Computed values

Q: What does rev-vdW-DF2 give for IrCl(CO)$_{3}$* on O-precovered Ir(111), 7.8 O nm⁻² (lateral cell area: 1.03 nm²)?
A: The shortest bond between an Ir atom of the adsorbate and an Ir atom of the surface is 2.68 Å, the smallest bond length between C of the adsorbate and Ir of the surface is 2.02 Å, the smallest bond length between Cl of the adsorbate and Ir of the surface is 2.38 Å, the longest Ir-C bond length in the adsorbate is 2.05 Å, the longest C-O bond length in the adsorbate is 1.18 Å and the Ir–Cl bond distance in the adsorbate is 2.65 Å.

Q: What does rev-vdW-DF2 give for IrF$_{6}$ adsorbate on the Si-terminated (011) surface of IrSi (axis setting b < a < c) precovered with 19.1 Ir atoms per nm² (lateral cell area: 1.57 nm²)?
A: The shortest bond between an Ir atom of the adsorbate and an Ir atom of the surface is 2.75 Å, the smallest bond length between F of the adsorbate and Ir of the surface is 2.07 Å and the longest Ir-F bond length in the adsorbate is 2.17 Å.